DFT results

Task: estimate the PET-OMat-S (machine-learned potential) result for trigonal In6P3AsSb2 (space group P3m1, No. 156).
Answer: formation energy -0.15 eV per atom

Task: estimate the MACE-MPA-0 (machine-learned potential) result for tetragonal SrLa2Ga3 (space group P4/mmm, No. 123).
Answer: formation energy -0.50 eV per atom

Q: What does hybrid DFT (HSE06) give for hexagonal Sc3AuZn3Si2 (space group P-62m, No. 189) (remark: doubtful: it includes the strain energy of another functional's geometry)?
A: The formation energy is -0.73 eV per atom.

Task: estimate the hybrid DFT (HSE06) result for Ti2ZnIn (space group P4/mmm).
Answer: formation energy -0.19 eV per atom

Q: What does DFT-LDA give for tetragonal Zr2Au (space group I4/mcm, No. 140) (remark: doubtful: it includes the strain energy of another functional's geometry)?
A: The formation energy is -0.37 eV per atom.

Q: What does RPA@r²SCAN give for tetragonal TiAuIn2 (space group P4/mmm, No. 123)?
A: The formation energy is -0.27 eV per atom.

Q: What does DFT (PBEsol) give for CdPbC4N4S4 (space group C2)?
A: The formation energy is 0.15 eV per atom.

Task: estimate the DFT-LDA result for rhombohedral NiAuAg2 (space group R3m, No. 160) (remark: doubtful: it includes the strain energy of another functional's geometry).
Answer: formation energy 0.15 eV per atom